Computed values

rev-vdW-DF2 gives an ordered monolayer of the carboxylic acid C5H10O2 (R-COOH → RCOO* + H*, R = butyl, H* on a surface anion) on bare tetragonal SrTiO3(001), TiO2-ended (4.95 molecules per nm², 3 per cell) a number of gauche defects in the tails of 0 per cell, an average number of bonds formed with the substrate of 1.33 per molecule and a mean bond length between adsorbate O and surface Ti of 2.00 angstrom.
rev-vdW-DF2 predicts that an ordered monolayer of the thiol C8H18S (R-SH → RS* + ½ H2, R = octyl) on adsorbate-free TiC(100) (3.57 molecules per nm², 1 per cell) has a number of gauche defects in the tails of 0 per cell, an average number of bonds formed with the substrate of 3 per molecule, a length of the bond between the molecule's sulfur atom and the surface carbon atom of 1.81 angstrom and a mean bond length between adsorbate S and surface Ti of 2.53 angstrom.
rev-vdW-DF2 gives an ordered monolayer of the phosphonic acid C4H11O3P (R-PO(OH)2 → RPO3H* + ½ H2, R = butyl) on pristine (110) facet of Cu (3.19 molecules per nm², 2 per cell) a number of gauche defects in the tails of 0 per cell, an average number of bonds formed with the substrate of 3.5 per molecule and a mean bond length between adsorbate O and surface Cu of 2.12 angstrom.
rev-vdW-DF2 predicts that an ordered monolayer of the thiol C4H10S (R-SH → RS* + ½ H2, R = butyl) on pristine (111) facet of Pd (3.81 molecules per nm², 1 per cell) (remark: r2SCAN+rVV10's magnetism here may be an artefact) has a number of gauche defects in the tails of 0 per cell, an average number of bonds formed with the substrate of 3 per molecule and a mean bond length between adsorbate S and surface Pd of 2.42 angstrom.